Simulation summary

| formula | space group | functional | remark | result |
|---|---|---|---|---|
| trigonal InAlN2 | P3m1 | DFT (PBE) | - | electron effective mass 0.13 m_e |
| rhombohedral In2GaAl2P5 | R3m | DFT (PBEsol) | doubtful | mean electronic dielectric constant ε∞ 9.838; static refractive index n(0) averaged over directions 3.137 |